Li2Si2O5 [Pbcn], at 600 K
functional: DFT-r2SCAN
phonon thermal conductivity in the a direction inside one 100 nm grain: 3.1 W/mK
phonon thermal conductivity in the b direction inside one 100 nm grain: 3.9 W/mK
lattice thermal conductivity along the c axis within a single 100 nm grain: 3.0 W/mK

Sr$_{2}$BiAuO$_{6}$ [C2/m]
functional: DFT-r2SCAN
hole–LO-phonon Fröhlich coupling α$_{h}$: 5.00
polaron binding energy for holes: 235 meV
mean longitudinal optical phonon energy: 43 meV

1T-PtTe$_{2}$
functional: r2SCAN+rVV10
rms vibrational amplitude of platinum along a single axis at T = 298 K: 0.081 angstrom
rms vibrational amplitude of tellurium along a single axis at T = 298 K: 0.087 angstrom

Sr2CoO3Cl [P21/m]
functional: r2SCAN+U and HSE06
ε$_{s}$: 15.0

Ti$_{2}$TeSe$_{6}$ [C2/m], mobile electrons
functional: r2SCAN + SOC
remark: The undoped crystal's own electrons and holes change the coefficient by 10 μV/K or more up to 10¹⁹ per cm³ at 300 K, up to 10²⁰ at 600 K and up to 10²¹ at 900 K, and the second set's often at heavier doping and lower temperature too. Those values, of which some even have their sign reversed, hang on the gap, and on giving electrons and holes the same relaxation time. r2SCAN usually makes a gap too narrow. HSE06 gives these bands a gap of 0.38 eV
Seebeck coefficient S at T = 900 K and doping concentration 1e+18 cm⁻³: 15 uV/K
Seebeck coefficient S at T = 900 K and doping concentration 1e+19 cm⁻³: 9 uV/K
Seebeck coefficient S at T = 900 K and doping concentration 1e+20 cm⁻³: -53 uV/K
Seebeck coefficient S at T = 900 K and doping concentration 1e+21 cm⁻³: -158 uV/K

Ag$_{6}$TaNbS$_{8}$ [P$\bar{4}$m2], at 300 K
functional: r2SCAN+rVV10
frequency at which the normalised accumulated lattice thermal conductivity reaches 50%: 22 cm^-1
frequency at which the normalised accumulated lattice thermal conductivity reaches 90%: 44 cm^-1

BaSrMgAs$_{2}$ [Cmc2$_{1}$], at 600 K
functional: r2SCAN+rVV10
frequency at which the normalised accumulated lattice thermal conductivity reaches 50%: 37 cm^-1
frequency at which the normalised accumulated lattice thermal conductivity reaches 90%: 98 cm^-1

ZrSnO$_{3}$ [R$\bar{3}$], at 600 K
functional: r2SCAN+rVV10
ω at 50% κ$_{ph}$ accumulation (100 nm grains): 54 cm^-1
ω at 90% κ$_{ph}$ accumulation (100 nm grains): 152 cm^-1

1:2 ordered perovskite Ba$_{3}$MgNb$_{2}$O$_{9}$
functional: DFT-r2SCAN
electron polaron coupling constant α: 2.69
polaron binding energy for electrons: 196 meV
electron polaron effective mass: 1.6 m_e
hole–LO-phonon Fröhlich coupling α$_{h}$: 3.83
polaron binding energy for holes: 285 meV
hole polaron effective mass: 4.9 m_e

TeO2 [Pmc21], holes
functional: r2SCAN + SOC
peak relaxation-time-normalized power factor at 300 K: 11 ×10¹⁰ W/(m K² s)
peak relaxation-time-normalized power factor at 600 K: 25 ×10¹⁰ W/(m K² s)
peak relaxation-time-normalized power factor at 900 K: 37 ×10¹⁰ W/(m K² s)

Er$_{2}$MgGe$_{2}$ [P4/mbm]
functional: DFT-HSE06
intrinsic conductivity per unit relaxation time (σ/τ) at T = 300 K: 180 ×10¹⁸ per Ω m s
intrinsic conductivity per unit relaxation time (σ/τ) at T = 600 K: 180 ×10¹⁸ per Ω m s
intrinsic conductivity per unit relaxation time (σ/τ) at T = 900 K: 180 ×10¹⁸ per Ω m s

La$_{2}$GeWO$_{8}$ [I$\bar{4}$]
functional: DFT-r2SCAN
highest linear electro-optical (Pockels) coefficient: 4.66 pm/V
maximum electro-optic figure of merit n³r: 39.4 pm/V
max. EO figure of merit n³r/ε$_{r}$ (ε$_{r}$ parallel to the field): 2.39 pm/V